DFT results

Formula, Space group, Functional, g(EF) [per eV per atom]
tetragonal Y2Pd8As, "P4/mmm, No. 123", r²SCAN, 0.21
monoclinic FePd6Pt3, "P21/m, No. 11", r²SCAN, 1.01
tetragonal LaPd2Al4Si, "P4/nmm, No. 129", r²SCAN, 0.38
tetragonal HfZrPd, "P4/nmm, No. 129", r²SCAN, 0.60